DFT results

[r2SCAN meta-GGA] monoclinic PbGe2Cl6 (space group No. 12), uniaxially strained by -3% along [100], zero transverse strain: directionally averaged hole effective mass (harmonic mean) = 2.045 m_e
[rVV10] C5H3Cl2HgI2N (space group C2/c): directionally averaged hole effective mass (harmonic mean) = 1.097 m_e
[PBEsol+D3(BJ)] rhombohedral PbLa2I2 (space group No. 166) (remark: doubtful: the gap is so narrow that the bands may be inverted): directionally averaged hole effective mass (harmonic mean) = 0.581 m_e
[r2SCAN meta-GGA] Zn5SeTe4 (space group Cm), +1% uniaxial strain along [001]: directionally averaged hole effective mass (harmonic mean) = 0.246 m_e, strain-induced change in total energy = 0.679 meV/atom, uniaxial tensile stress (negative in compression) = 0.844 GPa
[GAM] hexagonal PbAt2 (space group No. 186): directionally averaged hole effective mass (harmonic mean) = 0.565 m_e
[r2SCAN meta-GGA] Sr4Hf3O10 (space group I4/mmm), at 15 GPa: directionally averaged hole effective mass (harmonic mean) = 1.317 m_e
[GGA-PBEsol] tetragonal AlGeTaO6 (space group No. 102), uniaxial strain ε = +2% along [001]: directionally averaged hole effective mass (harmonic mean) = 1.580 m_e, strain-induced change in total energy = 4.749 meV/atom, uniaxial tensile stress (negative in compression) = 7.714 GPa
[r2SCAN meta-GGA] monoclinic PbTl2Br4 (space group No. 12): directionally averaged hole effective mass (harmonic mean) = 0.473 m_e
[LAK] monoclinic Cu4Mg2SiGeS6Se2 (space group No. 8): directionally averaged hole effective mass (harmonic mean) = 0.728 m_e
[GLLB-SC] triclinic PCl2 (space group No. 2): directionally averaged hole effective mass (harmonic mean) = 1.461 m_e
[DFT-LDA] rhombohedral PbPd2Lu2Li2Si (space group No. 160): directionally averaged hole effective mass (harmonic mean) = 0.222 m_e
[DFT-LDA] triclinic Pb4H6Cl10Si4 (space group No. 2), under 4.5 GPa: directionally averaged hole effective mass (harmonic mean) = 0.636 m_e